Simulation summary

compound, symmetry, method, result
SbO2H5Cl6, C2/c, r2SCAN+rVV10, ΔHf -1.00 eV per atom
AcScWO6, P-31c, r²SCAN, valence-band separation Ev1 − Ev2 0.17 eV